{"formula": "a Si dangling bond (backed by three Si) with N in place of the Si near the interface of SiO2 on Si0.75Ge0.25(001) strained to Si", "case": "0.8 Å into the Si0.75Ge0.25 from interface 2", "xc": "DFT-r2SCAN", "remark": "one site in one model; not checked against measurements", "passivation reaction energy (negative if exothermic) exchanging atoms with N2 molecules and Si (Fermi level at mid-gap of Si0.75Ge0.25) [eV]": -0.39}